* orthorhombic HfTi₂C₃ (#71): phonons alone in r²SCAN, at 300 K mean free path of electrons at 300 K in r2SCAN 18.8 nm
* CaIrAs (P213): phonons alone in r²SCAN, at 300 K mean free path of electrons at 300 K in r2SCAN 8.7 nm